Calculated properties

| Crystal | Space group | System | Method | Remark | Surface energy γ [J m-2] |
|---|---|---|---|---|---|
| tetragonal NaCu7P8N16 | I-4 | (114) surface plane | DFT (r2SCAN) | may be polar | 1.62 |
| hexagonal EuZn5 | P6/mmm | (21-32) surface plane | r2SCAN+rVV10 | - | 1.33 |